Calculated properties

[hybrid DFT (HSE06)] bixbyite In2O3 (Ia-3), Zr on In's site next to interstitial F, charge +1, spin 1/2, on the In site with 6 O at a mean 2.19 Å, about C1 symmetry, nucleus: In with 6 O at 2.11 to 2.22 Å, 4.67 Å from the atom with the most spin (remark: a lower, rearranged state exists; the isotropic part lacks core polarization): smallest-magnitude principal value of the ¹¹⁵In hyperfine tensor = -16.3 MHz, indium-115 hyperfine tensor eigenvalue with the second-largest absolute value = -19.4 MHz, principal ¹¹⁵In hyperfine coupling constant of largest magnitude = -19.4 MHz